First-principles data

Crystal & Case & Theory & Remark & Activation barrier from the separately adsorbed reactants [eV] \\
\hline
reaction of adsorbed CoCl with adsorbed H to give adsorbed Co and adsorbed HCl on the Si-terminated (111) surface of CoSi$_2$ & - & r2SCAN+rVV10//rev-vdW-DF2 & the same calculation in rev-vdW-DF2 missed its lab check & 1.34 \\
the reaction Al(CH3)2Cl* + CuI* → Al(CH3)2ClI* + Cu* on Al-terminated θ-CuAl2(001) & - & RPBE//rev-vdW-DF2 & only an estimate, as no saddle converged & 0.82 \\
IrCl(CO)$_3$* + Si* → Ir(CO)$_3$* + SiCl* step on the (111) surface of Ir & - & optB88-vdW//rev-vdW-DF2 & the same calculation in rev-vdW-DF2 missed its lab check & 0.36 \\
surface reaction TaCl$_2$* + H* → TaCl* + HCl* on the Al-terminated Al$_3$Ta(110) surface & - & rev-vdW-DF2 & this method missed its lab check; only an estimate, as no saddle converged & 1.96 \\
the reaction MoF5* + SiH3* → MoF4* + SiH3F* on Mo(110) & - & r2SCAN+rVV10//rev-vdW-DF2 & the same calculation in rev-vdW-DF2 missed its lab check; the path may rise further; only an estimate, as no saddle converged & 0.45 \\
CH$_3$CHCH* + O* → CH$_3$CHC* + OH* step on the (0001) surface of Co & - & optB88-vdW//rev-vdW-DF2 & the same calculation in rev-vdW-DF2 missed its lab check & 1.04 \\
CHCHCH(O)CHCCC* + O* → CCHCH(O)CHCCC* + OH* step on the (10-11) surface of Ru & - & optB88-vdW//rev-vdW-DF2 & the same calculation in rev-vdW-DF2 missed its lab check; a much lower path may exist & 1.54 \\
reaction ZrI4* + SiCl3* → ZrI3* + SiCl3I* on Si-terminated ZrSi2(021) (axes c < a < b) & - & optB88-vdW//rev-vdW-DF2 & the same calculation in rev-vdW-DF2 missed its lab check; close to its periodic image, so may depend on the cell's size; the top lies below the separated reactants or products & 0.66 \\
the reaction Ir(CH2CHCH2)(CO)3* + H* → Ir(CO)3* + CH3CHCH2* on Al/Ir-terminated IrAl(110) & - & r2SCAN+rVV10//rev-vdW-DF2 & the same calculation in rev-vdW-DF2 missed its lab check; only an estimate, as no saddle converged & 0.87 \\
reaction Co(iPr-amd)* + H* → Co* + HiPr-amd* on Al/Co-terminated CoAl(110) & HiPr-amd: N,N'-diisopropylacetamidine, iPr-amd: N,N'-diisopropylacetamidinate & optB88-vdW//rev-vdW-DF2 & the same calculation in rev-vdW-DF2 missed its lab check; the program warned about an electronic state; the saddle is only one stage's, and another may be higher; DFT didn't follow the whole path & 1.51 \\
reaction SiH$_4$* + Cl* → SiH$_3$* + HCl* on Si-terminated tetragonal WSi$_2$(112) & - & optB88-vdW//rev-vdW-DF2 & the same calculation in rev-vdW-DF2 missed its lab check & 1.59 \\
reaction Ni(Me-amd)* + H* → Ni* + HMe-amd* on Ni-terminated δ-Ni2Si(100) (axes b < a < c) & HMe-amd: N,N'-dimethylacetamidine, Me-amd: N,N'-dimethylacetamidinate & r2SCAN+rVV10//rev-vdW-DF2 & the same calculation in rev-vdW-DF2 missed its lab check; the saddle is only one stage's, and another may be higher; DFT didn't follow the whole path & 0.89 \\
CH$_3$C(N)NC(CH$_2$)CHO* + O* → CH$_3$C(N)NC(CH$_2$)CO* + OH* step on the (111) surface of Cu & - & rev-vdW-DF2 & this method missed its lab check & 0.90 \\
surface reaction Si$_3$H$_8$* + Cl* ⟶ SiH$_3$SiH$_2$SiH$_2$* + HCl* on the Co/Si-terminated CoSi(100) slab & - & r2SCAN+rVV10//rev-vdW-DF2 & the same calculation in rev-vdW-DF2 missed its lab check; an adsorbate has partly split; the slab's lower magnetic state isn't used & 1.35 \\
CH$_3$CN* + O* → CH$_2$CN* + OH* step on the (110) surface of W & - & rev-vdW-DF2 & this method missed its lab check & 1.87 \\
reaction H2O* + O* → 2 OH* on Si-terminated C54-TiSi2(111) & - & r2SCAN+rVV10//rev-vdW-DF2 & the same calculation in rev-vdW-DF2 missed its lab check & 0.08 \\